Computed values

r2SCAN with HSE06 band edges + a polaron self-interaction correction run on GaAl7N8 (Cm), Er on Ga's site, an ordered alloy, with chemical potentials relative to the elements of 0 eV for Er and 0 eV for Ga (remark: the guest's 4f shell is frozen; not checked against measurements) finished: defect formation energy ΔHD,q (q = +1, EF = EV) = -0.97 eV
r2SCAN with HSE06 band edges + a polaron self-interaction correction run on bixbyite In2O3 (Ia-3), La on the In site (LaIn), on the 24d site with 6 O neighbours at a mean 2.19 Å, in the growth that favours it most, with chemical potentials relative to the elements of -4.73 eV for La and -0.02 eV for In (remark: not checked against measurements) finished: defect formation energy ΔHD,q (q = +1, EF = EV) = 0.64 eV
r2SCAN with HSE06 band edges run on baddeleyite (ZrO2), interstitial Ru atom (Ru(i)), in the growth that favours it most, with chemical potentials relative to the elements of 0 eV for Ru (remark: a lower state may be missing; an unsure finite-size correction; not checked against measurements) finished: defect formation energy ΔHD,q (q = +5, EF = EV) = -5.30 eV, defect formation energy ΔHD,q (q = +4, EF = EV) = -4.93 eV, defect formation energy ΔHD,q (q = +3, EF = EV) = -3.65 eV
r2SCAN with HSE06 band edges run on Si2CN4 (Aea2), interstitial Al, with chemical potentials relative to the elements of -3.26 eV for Al (remark: a lower state may be missing; the host itself is unstable; the chemical potentials are unsure; the defect may not keep this charge in a larger cell; an unsure finite-size correction; not checked against measurements) finished: defect formation energy ΔHD,q (q = -5, EF = EV) = 30.44 eV
r2SCAN+rVV10 with HSE06 band edges + a hydrogenic model with r2SCAN's band mass run on 2H-MoTe2, Nb on the Mo site (NbMo), in the growth that favours it most, with chemical potentials relative to the elements of -0.93 eV for Nb and -0.2 eV for Mo (remark: not checked against measurements) finished: defect formation energy ΔHD,q (q = 0, EF = EV) = 0.38 eV
r2SCAN with HSE06 band edges run on c-BAs, interstitial Li atom (Li(i)), in the growth that favours it most, with chemical potentials relative to the elements of -1.27 eV for Li (remark: a lower state may be missing; not checked against measurements) finished: defect formation energy ΔHD,q (q = +1, EF = EV) = 1.36 eV, defect formation energy E^f for a mid-gap Fermi level = 2.27 eV
r2SCAN with HSE06 band edges run on InAl7N8 (Cm), interstitial Ti, an ordered alloy, with chemical potentials relative to the elements of -3.77 eV for Ti (remark: a lower state may be missing; an unsure finite-size correction; not checked against measurements) finished: defect formation energy ΔHD,q (q = +4, EF = EV) = -0.52 eV, defect formation energy ΔHD,q (q = +3, EF = EV) = 0.48 eV, defect formation energy E^f for a mid-gap Fermi level = 7.28 eV
r2SCAN+rVV10 with HSE06 band edges run on 2H-WSe2 (P63/mmc), Ca on W's site, in the growth that favours it most, with chemical potentials relative to the elements of -4.65 eV for Ca and -1.83 eV for W (remark: not checked against measurements) finished: defect formation energy ΔHD,q (q = 0, EF = EV) = 4.38 eV, defect formation energy ΔHD,q (q = -1, EF = EV) = 4.69 eV, defect formation energy ΔHD,q (q = -2, EF = EV) = 5.74 eV, defect formation energy E^f for a mid-gap Fermi level = 3.94 eV
r2SCAN+rVV10 with HSE06 band edges run on rhombohedral GeTe, interstitial Pd atom (Pd(i)), in the growth that favours it most, with chemical potentials relative to the elements of -0.95 eV for Pd (remark: a lower state may be missing; the defect may not keep this charge in a larger cell; not checked against measurements) finished: defect formation energy ΔHD,q (q = +1, EF = EV) = 1.55 eV
r2SCAN with HSE06 band edges + a polaron self-interaction correction run on InAl3P4 (P-43m), Ag on Al's site, an ordered alloy, in the growth that favours it most, with chemical potentials relative to the elements of 0 eV for Ag and -1.42 eV for Al (remark: not checked against measurements) finished: defect formation energy ΔHD,q (q = -1, EF = EV) = 2.90 eV, defect formation energy E^f for a mid-gap Fermi level = 1.70 eV
r2SCAN+rVV10 with HSE06 band edges run on ZnTe (F-43m), interstitial Ti, in the growth that favours it most, with chemical potentials relative to the elements of -0.75 eV for Ti (remark: a lower state may be missing; an unsure finite-size correction; not checked against measurements) finished: defect formation energy ΔHD,q (q = +4, EF = EV) = 1.03 eV, defect formation energy ΔHD,q (q = +3, EF = EV) = 0.47 eV
r2SCAN with HSE06 band edges run on zircon-type HfSiO4, H on the O site (HO), in the growth that favours it most, with chemical potentials relative to the elements of -0.71 eV for H and -4.65 eV for O (remark: not checked against measurements) finished: defect formation energy ΔHD,q (q = +1, EF = EV) = -2.54 eV, defect formation energy ΔHD,q (q = 0, EF = EV) = 3.36 eV, defect formation energy ΔHD,q (q = -1, EF = EV) = 8.55 eV, defect formation energy E^f for a mid-gap Fermi level = 1.08 eV
r2SCAN with HSE06 band edges run on cassiterite (SnO2), Ga on the Sn site (GaSn), in the growth that favours it most, with chemical potentials relative to the elements of -3.57 eV for Ga and -3.41 eV for Sn (remark: not checked against measurements) finished: defect formation energy ΔHD,q (q = +1, EF = EV) = 2.16 eV, defect formation energy ΔHD,q (q = -1, EF = EV) = 3.13 eV, defect formation energy E^f for a mid-gap Fermi level = 1.71 eV
r2SCAN with HSE06 band edges run on β-Ga2O3, interstitial Co atom (Co(i)), in the growth that favours it most, with chemical potentials relative to the elements of 0 eV for Co (remark: a lower state may be missing; not checked against measurements) finished: defect formation energy ΔHD,q (q = +2, EF = EV) = -2.72 eV, defect formation energy ΔHD,q (q = +1, EF = EV) = 0.17 eV, defect formation energy ΔHD,q (q = 0, EF = EV) = 4.15 eV, defect formation energy ΔHD,q (q = -1, EF = EV) = 8.79 eV, defect formation energy E^f for a mid-gap Fermi level = 1.48 eV
r2SCAN with HSE06 band edges run on tetragonal BaTiO3 (P4mm), Co on the Ba site (CoBa), in the growth that favours it most, with chemical potentials relative to the elements of 0 eV for Co and -4.45 eV for Ba (remark: the perfect host is probably unstable at 0 K; a lower state may be missing; not checked against measurements) finished: defect formation energy ΔHD,q (q = +3, EF = EV) = -0.60 eV
r2SCAN with HSE06 band edges run on CuAu-ordered GaAlAs2 (P-4m2), interstitial B atom (B(i)), an ordered alloy, in the growth that favours it most, with chemical potentials relative to the elements of -0.09 eV for B (remark: a lower state may be missing; not checked against measurements) finished: defect formation energy ΔHD,q (q = +3, EF = EV) = 3.32 eV, defect formation energy ΔHD,q (q = +2, EF = EV) = 3.48 eV, defect formation energy ΔHD,q (q = +1, EF = EV) = 3.23 eV, defect formation energy ΔHD,q (q = 0, EF = EV) = 4.60 eV, defect formation energy ΔHD,q (q = -1, EF = EV) = 5.62 eV, defect formation energy ΔHD,q (q = -2, EF = EV) = 7.55 eV
r2SCAN with HSE06 band edges run on β-Si3N4 (P63/m), Ba on the Si site (BaSi), in the growth that favours it most, with chemical potentials relative to the elements of -2.52 eV for Ba and -1.6 eV for Si (remark: not converged with the cell's size; not checked against measurements) finished: defect formation energy ΔHD,q (q = -2, EF = EV) = 12.63 eV, defect formation energy E^f for a mid-gap Fermi level = 6.86 eV
r2SCAN with HSE06 band edges run on wurtzite ZnO (P63mc), Cr on Zn's site, in the growth that favours it most, with chemical potentials relative to the elements of -1.46 eV for Cr and 0 eV for Zn (remark: not checked against measurements) finished: defect formation energy ΔHD,q (q = +2, EF = EV) = -2.55 eV, defect formation energy ΔHD,q (q = +1, EF = EV) = -0.77 eV, defect formation energy E^f for a mid-gap Fermi level = -0.01 eV
r2SCAN+rVV10 with HSE06 band edges run on rhombohedral Sb2Te3, B on the Sb site (BSb), in the growth that favours it most, with chemical potentials relative to the elements of 0 eV for B and -0.33 eV for Sb (remark: an unsure finite-size correction; not checked against measurements) finished: defect formation energy ΔHD,q (q = 0, EF = EV) = 1.55 eV, defect formation energy E^f for a mid-gap Fermi level = 1.55 eV
HSE06 run on ferroelectric LiTaO3, interstitial N atom (N(i)), with the pure elements as reservoirs (remark: a lower state may be missing; not checked against measurements) finished: defect formation energy ΔHD,q (q = -3, EF = EV) = 16.44 eV
r2SCAN+rVV10 with HSE06 band edges run on hexagonal BN, interstitial As atom (As(i)), in the growth that favours it most, with chemical potentials relative to the elements of 0 eV for As (remark: a lower state may be missing; not checked against measurements) finished: defect formation energy ΔHD,q (q = +1, EF = EV) = 3.56 eV, defect formation energy ΔHD,q (q = 0, EF = EV) = 5.80 eV, defect formation energy ΔHD,q (q = -1, EF = EV) = 9.05 eV, defect formation energy ΔHD,q (q = -2, EF = EV) = 14.08 eV, defect formation energy E^f for a mid-gap Fermi level = 5.80 eV
r2SCAN with HSE06 band edges run on HfZrO4 (P21), Si on the O site (SiO), an ordered alloy, on the 2a site with 2 Zr + 1 Hf + 1 O neighbours at a mean 2.21 Å, in the growth that favours it most, with chemical potentials relative to the elements of -0.02 eV for Si and -4.64 eV for O (remark: not checked against measurements) finished: defect formation energy ΔHD,q (q = +3, EF = EV) = -5.09 eV, defect formation energy ΔHD,q (q = +2, EF = EV) = -2.08 eV, defect formation energy ΔHD,q (q = +1, EF = EV) = 1.73 eV, defect formation energy ΔHD,q (q = 0, EF = EV) = 5.64 eV, defect formation energy ΔHD,q (q = -1, EF = EV) = 10.32 eV, defect formation energy ΔHD,q (q = -2, EF = EV) = 14.68 eV
r2SCAN with HSE06 band edges run on YAG (Y3Al5O12) (Ia-3d), Mg on Al's site, on the 16a site with 6 O neighbours at a mean 1.92 Å, in the growth that favours it most, with chemical potentials relative to the elements of -4.85 eV for Mg and -6.85 eV for Al (remark: not checked against measurements) finished: defect formation energy ΔHD,q (q = +1, EF = EV) = 1.67 eV, defect formation energy ΔHD,q (q = -1, EF = EV) = 3.04 eV, defect formation energy E^f for a mid-gap Fermi level = -0.08 eV
r2SCAN with HSE06 band edges + a hydrogenic model with r2SCAN's band mass run on 3C-SiC (F-43m), N on C's site, in the growth that favours it most, with chemical potentials relative to the elements of -2.23 eV for N and -0.59 eV for C (remark: not checked against measurements) finished: defect formation energy ΔHD,q (q = 0, EF = EV) = 0.94 eV
r2SCAN with HSE06 band edges run on ScAl7N8 (Cm), S on the N site (SN), an ordered alloy, on the 2a site with 4 Al neighbours at a mean 1.94 Å, in the growth that favours it most, with chemical potentials relative to the elements of -2.97 eV for S and -3.05 eV for N (remark: the host itself is unstable; the chemical potentials are unsure; not converged with the cell's size; not checked against measurements) finished: defect formation energy ΔHD,q (q = +1, EF = EV) = -1.67 eV, defect formation energy ΔHD,q (q = -1, EF = EV) = 9.21 eV, defect formation energy E^f for a mid-gap Fermi level = 1.00 eV
r2SCAN with HSE06 band edges run on wurtzite BeO (P63mc), Li on Be's site, in the growth that favours it most, with chemical potentials relative to the elements of -2.45 eV for Li and -4.85 eV for Be (remark: not checked against measurements) finished: defect formation energy ΔHD,q (q = -1, EF = EV) = 3.54 eV, defect formation energy E^f for a mid-gap Fermi level = -1.24 eV
r2SCAN with HSE06 band edges run on diamond-cubic Ge (Fd-3m), Br on Ge's site, in the growth that favours it most, with chemical potentials relative to the elements of -1.08 eV for Br and 0 eV for Ge (remark: an unsure finite-size correction; not checked against measurements) finished: defect formation energy ΔHD,q (q = +2, EF = EV) = 3.45 eV, defect formation energy ΔHD,q (q = +1, EF = EV) = 3.49 eV, defect formation energy ΔHD,q (q = 0, EF = EV) = 3.90 eV, defect formation energy E^f for a mid-gap Fermi level = 3.87 eV
r2SCAN with HSE06 band edges run on Ta3N5 (Cmcm), F on N's site, on the 8f site with 3 Ta neighbours at a mean 2.01 Å, with chemical potentials relative to the elements of -3.83 eV for F and -1.02 eV for N (remark: not checked against measurements) finished: defect formation energy ΔHD,q (q = +2, EF = EV) = -3.45 eV, defect formation energy E^f for a mid-gap Fermi level = -1.18 eV
r2SCAN with HSE06 band edges run on B4C (Cm), interstitial Mo, in the growth that favours it most, with chemical potentials relative to the elements of -1.03 eV for Mo (remark: a lower state may be missing; an unsure finite-size correction; not checked against measurements) finished: defect formation energy ΔHD,q (q = +3, EF = EV) = 5.43 eV, defect formation energy ΔHD,q (q = +2, EF = EV) = 5.07 eV, defect formation energy ΔHD,q (q = -4, EF = EV) = 22.05 eV
r2SCAN+rVV10 with HSE06 band edges run on tungstenite (WS2) (P63/mmc), Ce on the W site (CeW), in the growth that favours it most, with chemical potentials relative to the elements of -6.04 eV for Ce and -2.54 eV for W (remark: not checked against measurements) finished: defect formation energy ΔHD,q (q = -1, EF = EV) = 4.67 eV, defect formation energy ΔHD,q (q = -2, EF = EV) = 5.48 eV, defect formation energy E^f for a mid-gap Fermi level = 3.88 eV
r2SCAN with HSE06 band edges + a hydrogenic model with r2SCAN's band mass run on rutile GeO2 (P42/mnm), interstitial As atom (As(i)), in the growth that favours it most, with chemical potentials relative to the elements of 0 eV for As (remark: a lower state may be missing; not checked against measurements) finished: defect formation energy ΔHD,q (q = 0, EF = EV) = 8.89 eV
r2SCAN+rVV10 with HSE06 band edges + a polaron self-interaction correction run on CdI2-type HfS2, Ta on the Hf site (TaHf), in the growth that favours it most, with chemical potentials relative to the elements of -2.12 eV for Ta and -3.91 eV for Hf (remark: not checked against measurements) finished: defect formation energy ΔHD,q (q = 0, EF = EV) = 0.59 eV